DFT results

At the r2SCAN+SOC level, Ru5TaSi4 (P4/mmm) (remark: doubtful: it includes the strain energy of another functional's geometry) shows an E_form of -0.62 eV atom⁻¹.
According to r²SCAN, AlB2-type tantalum diboride (P6/mmm) (+3.6% uniaxial strain along [11-20], other dimensions held) has a lowest q = 0 optical phonon frequency ν_opt (minus sign if imaginary) of 336.1 cm^-1.